DFT (PBE) run on MnCo2Ni [Pmm2], (110) surface, 8.2 Å film finished: net spin moment = 1.8 μB per atom
DFT (PBEsol) run on VTaSe4 [Cmmm], (100) surface, 8.7 Å film finished: net spin moment = 0.3 μB per atom